Ca2Br3Cl in Pm, Bi substituting for Ca (next to 5 Br and 1 Cl), 1 in 8
functional: GGA-PBEsol
net spin magnetization integrated over the cell: 1 μ_B
largest local magnetic moment (spin contribution): 0.308 μ_B

NiNbSi2 in P4/nmm, #129, neutral Si_Nb, supercell of 32 atoms
functional: OFR2
remark: doubtful
net spin magnetization integrated over the cell: 2.589 μ_B

Ta2ZrMgO8 in P2, #3, neutral Mg_Ta (site 2 of 2), supercell of 24 atoms
functional: r2SCAN+D3(BJ)
net spin magnetization integrated over the cell: 3 μ_B
largest local magnetic moment (spin contribution): 0.771 μ_B

ZnBi2F8 in C2/m, O substituting for F (next to 1 Bi and 1 Zn), 1 in 32
functional: r2SCAN+D4
net spin magnetization integrated over the cell: 1 μ_B
largest local magnetic moment (spin contribution): 0.861 μ_B

MnMg2CaSe4 in Fmmm, #69, Bi_Se (next to 1 Ca, 4 Mg and 1 Mn), sublattice concentration 1/16
functional: SCAN+rVV10
remark: doubtful: the moment doesn't fit the electron count, so bands are partly filled on this k-mesh
net spin magnetization integrated over the cell: 0.771 μ_B
largest local magnetic moment (spin contribution): 4.415 μ_B

HfZr3O8 in Pmm2, #25, N_O (site 1 of 6), doped with 6.25% nitrogen
functional: r²SCAN
net spin magnetization integrated over the cell: 1 μ_B
largest local magnetic moment (spin contribution): 0.557 μ_B

alpha-VSr2O4, K_Sr, sublattice concentration 1/10
functional: HSE06
net spin magnetization integrated over the cell: 4 μ_B
largest local magnetic moment (spin contribution): 0.816 μ_B

Ge3Si3N8 in Cc, #9, neutral V_Si (site 1 of 3), supercell of 28 atoms
functional: r²SCAN
net spin magnetization integrated over the cell: 4 μ_B
largest local magnetic moment (spin contribution): 0.695 μ_B